formula, symmetry, system, functional, magnetization M [μB/atom]
FeCo2Ni, "P4/mmm, no. 123", -, DFT (PBE), 1.60
Mo3ReS5Se3, "P3m1, no. 156", uniaxial [1-100] strain of +2%, PBE+D3(BJ), 0.04
CoMn3Te4, "C2/m, no. 12", -, DFT (PBE), 0.35
TiVO4, "Imm2, no. 44", -, rVV10+U, 0.17